{"compound": "hexagonal disilver oxide", "system": "neutral V_Ag center, 27-atom simulation cell", "method": "r2SCAN", "density of states within about 0.4 eV of the Fermi level [states/eV per atom]": 0.562}
{"compound": "rhombohedral Ta₄C₃", "space_group": "R3m, No. 160", "system": "neutral V_Ta center (site 1 of 4), 28-atom simulation cell", "method": "PBE", "density of states within about 0.4 eV of the Fermi level [states/eV per atom]": 0.362}
{"compound": "tetragonal Bi₂K", "space_group": "I4₁/amd, No. 141", "system": "(001) biaxial strain, ε∥ = +3.6%", "method": "PBE", "remark": "doubtful", "density of states within about 0.4 eV of the Fermi level [states/eV per atom]": 0.513}
{"compound": "orthorhombic W₂GeSi₃", "space_group": "Cmmm, No. 65", "method": "r2SCAN", "density of states within about 0.4 eV of the Fermi level [states/eV per atom]": 0.124}
{"compound": "trigonal Ga₃PSb₂", "space_group": "P3m1, No. 156", "method": "PBE", "density of states within about 0.4 eV of the Fermi level [states/eV per atom]": 0.056}
{"compound": "IrCo2CuAl4", "space_group": "R-3m", "system": "Fe substituting for Cu, 1 in 4", "method": "r2SCAN", "density of states within about 0.4 eV of the Fermi level [states/eV per atom]": 0.402}
{"compound": "orthorhombic Mn₂Mg₂N", "space_group": "Cmmm, No. 65", "system": "Cd_Mn center (12-fold site), 1-in-12 replacement", "method": "r2SCAN+rVV10", "density of states within about 0.4 eV of the Fermi level [states/eV per atom]": 0.426, "spin polarisation near the Fermi level [%]": -7.11, "net spin moment of the cell [μB]": 4.351, "largest spin moment on one atom [μB]": 4.095}
{"compound": "orthorhombic Nb₂AsP", "space_group": "Imm2, No. 44", "method": "PW91", "density of states within about 0.4 eV of the Fermi level [states/eV per atom]": 0.288}
{"compound": "orthorhombic TiZrSi₄", "space_group": "Amm2, No. 38", "system": "neutral V_Si center (site 1 of 4), 30-atom simulation cell", "method": "revPBE", "density of states within about 0.4 eV of the Fermi level [states/eV per atom]": 0.303}
{"compound": "hexagonal Co₂Rh", "space_group": "P6̄m2, No. 187", "system": "Au_Co center (site 3 of 5), doped with 12.5% gold", "method": "vdW-DF-C09", "density of states within about 0.4 eV of the Fermi level [states/eV per atom]": 1.171, "spin polarisation near the Fermi level [%]": -28.44, "net spin moment of the cell [μB]": 14.79, "largest spin moment on one atom [μB]": 1.883}
{"compound": "tetragonal Ti₂CTe₂", "space_group": "I4/mmm, No. 139", "system": "As_Te center, 1-in-10 replacement", "method": "r2SCAN+rVV10", "density of states within about 0.4 eV of the Fermi level [states/eV per atom]": 0.559}
{"compound": "tetragonal Cr₃P", "space_group": "I4̄, No. 82", "system": "Co_Cr center (next to 12 Cr and 2 P), doped with 8.33% cobalt", "method": "PW91", "density of states within about 0.4 eV of the Fermi level [states/eV per atom]": 1.041}
{"compound": "NbMoB4", "space_group": "P6/mmm", "method": "r2SCAN", "density of states within about 0.4 eV of the Fermi level [states/eV per atom]": 0.359}
{"compound": "tetragonal RhO₂ (rhodium(IV) oxide)", "space_group": "P4₂/mnm, No. 136", "system": "F_O center, doped with 25% fluorine", "method": "PBEsol", "remark": "doubtful: the average over energy may be far from the value at the Fermi level itself, and can even change the other way", "density of states within about 0.4 eV of the Fermi level [states/eV per atom]": 0.566}
{"compound": "hexagonal AgCuCo₂", "space_group": "P6̄m2, No. 187", "system": "Au_Co center (next to 6 Co and 6 Cu), doped with 25% gold", "method": "PBE+rVV10L", "density of states within about 0.4 eV of the Fermi level [states/eV per atom]": 0.884, "spin polarisation near the Fermi level [%]": -63.64, "largest spin moment on one atom [μB]": 1.775}
{"compound": "cubic PbAuY", "space_group": "F4̄3m, No. 216", "system": "neutral Y_Pb center, 24-atom simulation cell", "method": "PBEsol", "remark": "doubtful", "density of states within about 0.4 eV of the Fermi level [states/eV per atom]": 0.281}
{"compound": "monoclinic Mo₂W₅Ta", "space_group": "Pm, No. 6", "method": "PBE", "density of states within about 0.4 eV of the Fermi level [states/eV per atom]": 0.460}
{"compound": "SnGeSi", "space_group": "P-3m1", "system": "P substituting for Si, 25% P", "method": "SCAN", "remark": "doubtful", "density of states within about 0.4 eV of the Fermi level [states/eV per atom]": 0.126}
{"compound": "trigonal ZrVCN", "space_group": "P3m1, No. 156", "system": "P_N center, doped with 11.1% phosphorus", "method": "PBE", "density of states within about 0.4 eV of the Fermi level [states/eV per atom]": 0.647, "spin polarisation near the Fermi level [%]": 0.03, "net spin moment of the cell [μB]": 0.133, "largest spin moment on one atom [μB]": 0.012}
{"compound": "triclinic Sn₃PtP₂", "space_group": "P1, No. 1", "method": "PBEsol", "density of states within about 0.4 eV of the Fermi level [states/eV per atom]": 0.181}
{"compound": "hexagonal Mn₂SbBi", "space_group": "P6̄m2, No. 187", "method": "PBEsol", "density of states within about 0.4 eV of the Fermi level [states/eV per atom]": 0.562, "spin polarisation near the Fermi level [%]": -9.66, "largest spin moment on one atom [μB]": 3.611}
{"compound": "orthorhombic W₂VN₃", "space_group": "Amm2, No. 38", "system": "neutral v_W center (site 1 of 2), 30-atom simulation cell", "method": "r2SCAN", "density of states within about 0.4 eV of the Fermi level [states/eV per atom]": 0.308}
{"compound": "cubic columbium carbide", "system": "neutral V_C center, 54-atom simulation cell", "method": "r2SCAN", "density of states within about 0.4 eV of the Fermi level [states/eV per atom]": 0.378}
{"compound": "trigonal TiSSe", "space_group": "P3m1, No. 156", "method": "r2SCAN", "density of states within about 0.4 eV of the Fermi level [states/eV per atom]": 0.209}
{"compound": "Nb4C2PS", "space_group": "P-6m2", "system": "neutral C vacancy, under +2.4% of biaxial strain in the (0001) plane, 32-atom cell", "method": "PBE", "density of states within about 0.4 eV of the Fermi level [states/eV per atom]": 0.395}
{"compound": "orthorhombic IrTiO₄", "space_group": "Cmmm, No. 65", "system": "neutral V_O center (next to 1 Ir and 2 Ti), 24-atom simulation cell", "method": "PBE", "density of states within about 0.4 eV of the Fermi level [states/eV per atom]": 0.433}
{"compound": "monoclinic TaTi₄SiGe₆", "space_group": "P2, No. 3", "method": "PBE", "density of states within about 0.4 eV of the Fermi level [states/eV per atom]": 0.496}
{"compound": "tetragonal Li₆SiWS₈", "space_group": "P4̄2m, No. 111", "system": "neutral V_Li center (site 2 of 3), 32-atom simulation cell", "method": "PBE", "remark": "doubtful: the average over energy may be far from the value at the Fermi level itself, and can even change the other way", "density of states within about 0.4 eV of the Fermi level [states/eV per atom]": 0.433}
{"compound": "B1 cadmium monoxide", "system": "neutral V_O center, 32-atom simulation cell", "method": "PBE+U", "density of states within about 0.4 eV of the Fermi level [states/eV per atom]": 0.037}
{"compound": "monoclinic W₃Ge₂Si₄", "space_group": "C2/m, No. 12", "system": "Ga_Si center (next to 1 Ge, 4 Si and 5 W), doped with 12.5% gallium", "method": "PBEsol", "density of states within about 0.4 eV of the Fermi level [states/eV per atom]": 0.219}
{"compound": "tetragonal NbTiHf₂O₈", "space_group": "I4̄m2, No. 119", "method": "r2SCAN", "remark": "doubtful", "density of states within about 0.4 eV of the Fermi level [states/eV per atom]": 0.286, "spin polarisation near the Fermi level [%]": 97.50}
{"compound": "cubic VRb₄S₄", "space_group": "P4̄3m, No. 215", "method": "PBE", "remark": "doubtful", "density of states within about 0.4 eV of the Fermi level [states/eV per atom]": 0.326, "spin polarisation near the Fermi level [%]": 98.68}